Simulation summary

crystal  case  functional  remark  result
N_O defect near the interface of SiO2 with the polar faces of GaN  1.3 Å into the amorphous SiO2 from interface 1, the Ga face, (0001), of GaN against SiO2, at a site bonded to 1 Ga + 1 Si  DFT-HSE06  one site in one model; this method missed its lab check; includes rebonding  vertical level above valence band of GaN (charge 0 to -1) 3.63 eV; relaxation energy after the vertical transition (charge 0 to -1) 1.58 eV; vertical level above valence band of GaN (charge -1 to 0) 0.93 eV; relaxation energy after the vertical transition (charge -1 to 0) 1.12 eV; mass-weighted displacement ΔQ between the charge states (0/-1) 12.6 amu^½ Å
Al vacancy near the pseudomorphic Al0.5Ga0.5N/GaN(0001) interface  3.5 Å into the Al0.5Ga0.5N from interface 2, the N face, (000-1), of GaN against Al0.5Ga0.5N, at a site bonded to 4 N  DFT-HSE06  one site in one model; a metastable level; the defect moves or rebonds away from this site; not converged with the cell's size; this method missed its lab check; includes rebonding  vertical level above valence band of GaN (charge +3 to +2) 2.01 eV; relaxation energy after the vertical transition (charge +3 to +2) 1.09 eV; vertical level above valence band of GaN (charge +2 to +3) -0.24 eV; relaxation energy after the vertical transition (charge +2 to +3) 1.16 eV; mass-weighted displacement ΔQ between the charge states (+3/+2) 4.2 amu^½ Å